Simulation summary

hydrogen-modified silicon (100) (starting surface: clean, p(2×2) asymmetric dimers, amount added: 5.1 atoms/nm²), recoil ejection of SiH from the surface, SiH recoiling as a unit along the outward normal, bound to the surface by 3 Si–Si bonds, its Si initially 1.39 Å below the uppermost atom, 1.18 nm² supercell at 0 K by PBEsol on r²SCAN geometries (remark: the same calculation in r2SCAN missed its lab check on differences between elements' cohesive energies) → unrelaxed removal energy of neutral SiH (all atoms fixed) 7.03 eV
a-HfO2 with 6.7 F/nm², reaction Hf* + 4 F* + Ga(NMe2)3(g) → Hf vacancy + HfF3(NMe2)(g) + GaF(NMe2)2(g) at a top Hf atom (originally bonded to 5 F and 1 O), 1.19 nm² slab cell by rev-vdW-DF2//r²SCAN+rVV10 (remark: r2SCAN+rVV10 missed its lab check on which materials etch; one patch of a glass that a learned potential made; the surface is metastable, as it has a lower form) → ΔE_overall per atom removed 3.77 eV
IrSi in Pnma, Ir-Si divacancy by DFT (r2SCAN) (remark: not checked against measurements; the perfect crystal would probably distort at 0 K; a lower path may exist; the crystal distorts easily, so it may depend on the cell) → activation volume of migration along the c axis -4.1 Å^3, Vineyard attempt frequency along c 58 THz, magnitude of the imaginary frequency at the saddle point along c 3.9 THz
SiH2SiH2(ads) → 2 SiH2(ads) on NiSi(111) with Ni/Si termination by harmonic transition-state theory on RPBE//rev-vdW-DF2 → log10(kf/s⁻¹) at 200 °C 10.5, log10(kf/s⁻¹) at 300 °C 10.8, log10(kf/s⁻¹) at 400 °C 11.1, log10 of the backward rate constant in site⁻¹ s⁻¹ at 300 °C and unit coverages 9.2
RuAl(110) (clean surface), surface Ru atom (bonded to H, 6 Al and 4 Ru, and to C and Al of the adsorbate; 0.2 Å above the adsorbate-free surface's top heavy atom) beside intact adsorbed AlEt3, surface coverage 1.00 nm⁻² by RPBE ΔSCF on r²SCAN+rVV10 geometries (remark: its lab check passed, but had no case like this; its calibration, in a metal, may not carry over) → Ru 3d5/2 core-electron binding energy (CEBE) from EF on a scale anchored to one measured line 278.86 eV
amorphous 1:1:2 indium-gallium-zinc oxide, H atom (neighbours Zn at 1.83 Å (which has 3 O), In at 1.88 Å (5 O); nearest O at 2.58 and 2.62 Å) at an O vacancy holding one H (charge 0; as H on metal; the missing O was bonded to 2 In and 2 Zn; nearest metals In at 1.9 Å, Zn at 2.0 Å, Zn at 2.2 Å, In at 2.7 Å and Zn at 3.5 Å) by DFT (r2SCAN) (remark: a learned potential made the glass; this form is never the stable one in HSE06) → integrated s spin density within the atom's PAW sphere 0.016 electrons
w-aluminium nitride, Si_{N}, spin state with total moment 0 μB for defect charge +5 and 1 μB for defect charge +4, metastable form of the defect at charge +4 by HISS (remark: the same atoms are lower as another defect; it has rearranged away from the named sites; one charge is never the lowest (negative U); an unsure charge correction) → ΔQ (+5/+4) 7.23 amu^½ Å, largest atom displacement on changing charge state, +5/+4 0.95 angstrom
monoclinic (P21/c) HfO2 with Al on 12.5% and Ce on 6.25% of cation sites and compensating vacancies on 3.12% of O sites, fully relaxed, single Hf26Al4Ce2O62 SQS by r²SCAN+rVV10 → O effective coordination number 3.2, average bond length of O 2.086 angstrom
bare NiAl(110), Cl atom (bonded to 2 Ni and Al of the surface) of reacted ClF3 (split into Cl (on Al and Ni) and 3 × F (on Al)), coverage 1.08 per nm² by r²SCAN ΔSCF on r²SCAN+rVV10 geometries (remark: its lab check passed, but had no case like this; other products may be lower) → Cl 2p3/2 core-electron binding energy (CEBE) from EF on a scale anchored to one measured line 198.97 eV
post-reaction complex of the ligand exchange SiCl(CH3)3 + AlH3 → SiH(CH3)3 + AlH2Cl in the gas phase, 2S+1 = 1 by PBE0-D3(BJ)//ωB97X-D3(BJ) (remark: not checked against measurements) → ΔH_298 with respect to the isolated reactants -97.4 kJ mol⁻¹
amorphous Al2O3 with 7.2 OH per nm², reaction C5H15N2Si* + H* → CH4 + C4H12N2Si* at a full inhibitor layer of tris(dimethylamino)(methyl)silane (bound by SiMe(NMe2)3 + H* → SiC5H15N2* + C2H7N; 1.8 per nm²), 1.11 nm² cell by transition-state theory on HSE06-D3(BJ)//r²SCAN+rVV10 (remark: r2SCAN+rVV10 missed its lab check on layers' densities and losses; one patch of a glass that a learned potential made; the slab has a lower form; with estimated vibrations) → common logarithm of the net per-site reaction rate in s⁻¹ at 150 °C, competition from other reactions ignored -5.7, common logarithm of the net per-site reaction rate in s⁻¹ at 250 °C, competition from other reactions ignored -1.9, common logarithm of the net per-site reaction rate in s⁻¹ at 350 °C, competition from other reactions ignored 0.6, common logarithm of the net per-site reaction rate in s⁻¹ at 450 °C, competition from other reactions ignored 2.5
W(110) (clean surface), reaction Hf(NEtMe)4 → C12H31HfN4* + H* (by C-H scission; Hf(NEtMe)4 = tetrakis(ethylmethylamido)hafnium) at a full inhibitor layer of trimethoxy(propyl)silane (bound by Si(nPr)(OMe)3 → SiC5H13O2* + CH2O* + ½ H2; 2.0 per nm²), in-plane cell area 1.48 nm² by optB88-vdW//r²SCAN+rVV10 (remark: not checked against measurements; a product has no bond to the surface, and might desorb; the inhibitors move aside, over an unknown barrier) → reaction energy with the products still adsorbed, referenced to the separated reactants -0.15 eV
Mo(110) (clean surface), reaction MoO2(acac)2 → MoO(acac)2* + O* (MoO2(acac)2 = bis(acetylacetonato)dioxomolybdenum) at a full inhibitor layer of butanethiol (bound by BuSH → C4H9S* + ½ H2; 5.9 per nm²), less one molecule per cell,, in-plane cell area 1.54 nm² by r²SCAN+rVV10 (remark: not checked against measurements; the inhibitors move aside, over an unknown barrier) → reaction energy with the products still adsorbed, referenced to the separated reactants -1.33 eV
amorphous Si3N4, surface groups: 4.3 NH2/nm² + 4.3 NH/nm², reaction [C4H10O3Si]H* + MoO2Cl2 → [C4H10O3Si]MoO2Cl* + HCl at a full inhibitor layer of butyltrihydroxysilane (bound by Si(nBu)(OH)3 + NH2* → SiC4H11O3* + NH3; 3.4 per nm²), less one molecule per cell,, surface cell area 1.16 nm², p = 10 Pa by transition-state theory on ωB97M-V//r²SCAN+rVV10 (remark: not checked against measurements; its edge-sharing tetrahedra may be unusually reactive; one patch of a glass that a learned potential made; the reference layer relaxed to a lower form; the slab has a lower form; with estimated vibrations) → log10(k/s⁻¹) from the adsorbed state at 400 °C 3.4
amorphous SiO2 with 4.1 OH per nm², reaction [C4H12NSi]* + Ru(C6H6)(chd) → [C4H12NSi]Ru(C6H6)* + chd (Ru(C6H6)(chd) = (benzene)(1,3-cyclohexadiene)ruthenium) at a full inhibitor layer of bis(dimethylamino)dimethylsilane (bound by SiMe2(NMe2)2 + H* → SiC4H12N* + C2H7N; 2.1 per nm²), 1.45 nm² cell by ωB97M-V//r²SCAN+rVV10 (remark: not checked against measurements; from a constrained structure, not a true saddle; one patch of a glass that a learned potential made; the slab has a lower form; the true top may be higher) → TS energy relative to separated reactants 2.42 eV, activation barrier from the adsorbed state 3.36 eV
amorphous Ga-Zn oxide (Ga:Zn = 1:1), O atom (neighbours Ga at 1.85 Å (which has 4 O), Ga at 1.87 Å (4 O), Zn at 2.00 Å (3 O), Zn at 2.43 Å (4 O); 3.48 Å from the defect) at an O vacancy (charge 0; the missing O was bonded to 2 Ga and 1 Zn; nearest metals Ga at 1.4 Å, Zn at 1.8 Å, Ga at 2.1 Å, Ga at 3.3 Å and Zn at 3.3 Å) by DFT (r2SCAN) (remark: such values missed their lab check; a learned potential made the glass; the sign means little, as η is near 1) → oxygen-17 quadrupolar coupling C_Q 3.39 MHz, ηQ 0.87